Simulation summary

With transition-state theory on r²SCAN-D4//PBE0-D3(BJ), we obtain for the gas-phase reaction Ta(tBu)Cl4 → TaHCl4 + Me2C=CH2 (remark: not checked against measurements; the saddle lies below the separated products) a log10 k_uni (s⁻¹) in the high-pressure limit at 200 °C of 2.5, a log10 k_uni (s⁻¹) in the high-pressure limit at 300 °C of 4.3 and a log10 k_uni (s⁻¹) in the high-pressure limit at 400 °C of 5.5.

With transition-state theory on PBE0-D3(BJ), we obtain for the gas-phase reaction Ta(iPr)Cl4 → TaHCl4 + propene (remark: not checked against measurements; the saddle lies below the separated products) a log10 k_uni (s⁻¹) in the high-pressure limit at 200 °C of 1.1, a log10 k_uni (s⁻¹) in the high-pressure limit at 300 °C of 3.2 and a log10 k_uni (s⁻¹) in the high-pressure limit at 400 °C of 4.6.

Calculations on the gas-phase reaction Te(NEtMe)2 → Te(NHMe)(NEtMe) + C2H4 with transition-state theory on r²SCAN-D4//PBE0-D3(BJ) (remark: not checked against measurements) yield a log10 k_uni (s⁻¹) in the high-pressure limit at 200 °C of -13.1, a log10 k_uni (s⁻¹) in the high-pressure limit at 300 °C of -8.4 and a log10 k_uni (s⁻¹) in the high-pressure limit at 400 °C of -5.2.

With transition-state theory on PBE0-D3(BJ), we obtain for the gas-phase reaction SiH3(NEt2) → SiH2 + HNEt2 (remark: not checked against measurements; the saddle lies below the separated products) a log10 k_uni (s⁻¹) in the high-pressure limit at 200 °C of -15.7, a log10 k_uni (s⁻¹) in the high-pressure limit at 300 °C of -10.6 and a log10 k_uni (s⁻¹) in the high-pressure limit at 400 °C of -7.0.

With transition-state theory on ωB97M-V//PBE0-D3(BJ), we obtain for the gas-phase reaction BH2(OiPr) → BH + iPrOH (remark: not checked against measurements; the saddle lies below the separated products) a log10 k_uni (s⁻¹) in the high-pressure limit at 200 °C of -37.2, a log10 k_uni (s⁻¹) in the high-pressure limit at 300 °C of -27.6 and a log10 k_uni (s⁻¹) in the high-pressure limit at 400 °C of -21.4.

With transition-state theory on PBE0-D3(BJ), we obtain for the gas-phase reaction SiMe3(NHiPr) → SiMe3(NH2) + propene (remark: not checked against measurements) a log10 k_uni (s⁻¹) in the high-pressure limit at 200 °C of -18.3, a log10 k_uni (s⁻¹) in the high-pressure limit at 300 °C of -12.8 and a log10 k_uni (s⁻¹) in the high-pressure limit at 400 °C of -8.9.

Calculations on the gas-phase reaction SbH2(vinyl) → SbH3 + C2H2 with transition-state theory on ωB97M-V//PBE0-D3(BJ) (remark: not checked against measurements) yield a log10 k_uni (s⁻¹) in the high-pressure limit at 200 °C of -21.6, a log10 k_uni (s⁻¹) in the high-pressure limit at 300 °C of -15.3 and a log10 k_uni (s⁻¹) in the high-pressure limit at 400 °C of -10.9.

With transition-state theory on ωB97M-V//PBE0-D3(BJ), we obtain for the gas-phase reaction GaCl2(NEtMe) → GaCl2(NHMe) + C2H4 (remark: not checked against measurements) a log10 k_uni (s⁻¹) in the high-pressure limit at 200 °C of -21.6, a log10 k_uni (s⁻¹) in the high-pressure limit at 300 °C of -15.5 and a log10 k_uni (s⁻¹) in the high-pressure limit at 400 °C of -11.2.